Calculated properties

At the DFT-r2SCAN level, LiMnAu [P4/nmm] shows a computed electronic band gap of 0.00 eV.
At the DFT-HSE06 level, ScTiO3 [Cc] shows a computed electronic band gap of 2.19 eV.